Calculated properties

WC predicts that BaLi2Se2 [I4/mmm] has a frequency of the lowest Γ-point optical mode (negative values denote imaginary frequencies) of 72.21 cm^-1. DFT (PBE) predicts that CsH6MnNa [#216] has a frequency of the lowest Γ-point optical mode (negative values denote imaginary frequencies) of -306.9 cm^-1. DFT-LDA predicts that GeSi6Sn5 [#8] has a frequency of the lowest Γ-point optical mode (negative values denote imaginary frequencies) of 28.75 cm^-1. CHGNet 0.3.0 (machine-learned potential) predicts that MoN2O2Re [#7] has a frequency of the lowest Γ-point optical mode (negative values denote imaginary frequencies) of 82.32 cm^-1. r2SCAN+D3(BJ)-ATM predicts that GaInS2 [#187] has a frequency of the lowest Γ-point optical mode (negative values denote imaginary frequencies) of 20.29 cm^-1. MACE-MPA-0 (machine-learned potential) predicts that TlInP2 [P4/mmm] has a frequency of the lowest Γ-point optical mode (negative values denote imaginary frequencies) of -114.5 cm^-1. DFT (PBE) gives CoMnNiSi [#216] a frequency of the lowest Γ-point optical mode (negative values denote imaginary frequencies) of 195.2 cm^-1. EAM (force field) predicts that L12 AuCu3 [#221] has a frequency of the lowest Γ-point optical mode (negative values denote imaginary frequencies) of 117.4 cm^-1. r2SCAN+D3(BJ) predicts that tungstenite (S2W) [#194] (-0.75% [11-20] uniaxial strain) has a frequency of the lowest Γ-point optical mode (negative values denote imaginary frequencies) of 25.74 cm^-1. MACE-MPA-0 (machine-learned potential) gives a 2D slab of Se2Sn (biaxially strained in plane by +3%) a frequency of the lowest Γ-point optical mode (negative values denote imaginary frequencies) of 110.5 cm^-1. DFT (PBEsol) gives InTe-II ((001) plane strained biaxially by -3.6%, remaining dimensions unchanged) a frequency of the lowest Γ-point optical mode (negative values denote imaginary frequencies) of 75.13 cm^-1. PET-OMat-S+D3(BJ) (machine-learned potential) predicts that AlLi3N2 [#141] has a frequency of the lowest Γ-point optical mode (negative values denote imaginary frequencies) of -234.4 cm^-1. DFT (PBEsol) gives Na3Cl2Br [P-6m2] (-1.5% biaxial strain in the (0001) plane) a frequency of the lowest Γ-point optical mode (negative values denote imaginary frequencies) of 66.56 cm^-1 and a ⟨ε∞⟩ of 2.718. DFT (PBEsol) gives AlN3Sc2 [#164] (+1% [1-100] uniaxial strain) a frequency of the lowest Γ-point optical mode (negative values denote imaginary frequencies) of 182.5 cm^-1. PET-MAD-S 1.6 (machine-learned potential) gives Ti4CN3 [C2/m] a frequency of the lowest Γ-point optical mode (negative values denote imaginary frequencies) of 204.9 cm^-1. DFT (PBEsol) predicts that O4SiTi [#216] (at p = 1.5 GPa) has a frequency of the lowest Γ-point optical mode (negative values denote imaginary frequencies) of -66.66 cm^-1 and a ⟨ε∞⟩ of 2.589. DFT (PBEsol) gives LuO3Y [#156] a frequency of the lowest Γ-point optical mode (negative values denote imaginary frequencies) of 122.7 cm^-1, a ⟨ε∞⟩ of 4.440, a direction-averaged n(0) of 2.107 and a birefringence Δn (ne − no) of -0.036. PET-MAD-S 1.6 (machine-learned potential) predicts that In4Te2SeS [I-4m2] has a frequency of the lowest Γ-point optical mode (negative values denote imaginary frequencies) of -67.72 cm^-1. Tersoff (force field) predicts that GeSi7 [#35] (at p = 3 GPa) has a frequency of the lowest Γ-point optical mode (negative values denote imaginary frequencies) of 127.7 cm^-1. DFT (PBE) gives CdPbSeTe [#156] a frequency of the lowest Γ-point optical mode (negative values denote imaginary frequencies) of 15.43 cm^-1. PET-OMat-S (machine-learned potential) gives GeSi3Ti2V2 [#6] a frequency of the lowest Γ-point optical mode (negative values denote imaginary frequencies) of 140.0 cm^-1. DFT (PBEsol) gives Mg2Sb [#225] a frequency of the lowest Γ-point optical mode (negative values denote imaginary frequencies) of 168.2 cm^-1. rev-vdW-DF2 gives BN [#187] (-1% [11-20] uniaxial strain) a frequency of the lowest Γ-point optical mode (negative values denote imaginary frequencies) of 45.59 cm^-1. rigid-ion Morse (force field) predicts that GeZrO4 [P21/c] has a frequency of the lowest Γ-point optical mode (negative values denote imaginary frequencies) of 166.2 cm^-1.